Formula	System	Theory	Remark	Result
amorphous Al2O3 on amorphous In3GaZn2O8	Zn atom (bonded to 4 O at 1.92 to 2.09 Å; 2.3 Å from the defect's centre; 1.9 Å into the amorphous In3GaZn2O8 from the interface) at an O vacancy with added 2 H (charge +3; spin moment 1 μB; 1.9 Å into the amorphous In3GaZn2O8 from the interface) in a stack	HSE06 ΔSCF	atoms' shifts narrowly missed their lab check; one small model of the interface; the mean of any spin-split line; includes a wider rearrangement of the stack; the passivant doesn't stay bonded at the defect	Zn 2p chemical shift relative to the same atom in the absence of the defect 1.00 eV
a-InGaZnO (In:Ga:Zn = 2:1:3)	Zn atom (neighbours O at 1.92, 1.94 and 2.00 Å; nearest metal Ga at 2.86 Å; 3.33 Å from the defect) at an O vacancy holding one H (charge 0; as H on metal; the missing O was bonded to 1 In and 3 Zn; nearest metals Zn at 1.9 Å, Zn at 2.2 Å, In at 2.2 Å, Zn at 2.4 Å and Zn at 3.2 Å)	r²SCAN	not checked against measurements; a learned potential made the glass; it may ionize in a larger cell; the isotropic part lacks core polarization; this form is never the stable one in HSE06	isotropic ⁶⁷Zn hyperfine coupling constant 79.0 MHz; zinc-67 principal hyperfine parameter A of smallest magnitude 69.0 MHz; ⁶⁷Zn hyperfine principal value (intermediate in magnitude) 73.0 MHz; largest-magnitude principal value of the ⁶⁷Zn hyperfine tensor 93.0 MHz